First-principles data

1. TiZr2NbN4 (space group P4/mmm): DFT-PBEsol elastic constant C33 598.5 GPa, elastic constant C44 132.8 GPa, Poisson's ratio (Hill average) 0.258, longitudinal speed of sound in a polycrystal 8.424 km/s, transverse speed of sound in a polycrystal 4.813 km/s, elastic Debye temperature 717.9 K
2. K (space group Im-3m), at 2 GPa: DFT-PBEsol lattice constant a 4.709 Å, density 1.244 g/cm³, mean distance to the nearest neighbour 4.078 Å, shortest distance from K to its first shell of neighbours 4.078 Å, longest distance from K to its first shell of neighbours 4.078 Å, change in volume -26.15 %; vs experiment: K (Im-3m) at ambient pressure: a = 5.344 Å, density = 0.862 g/cm³ (at STP)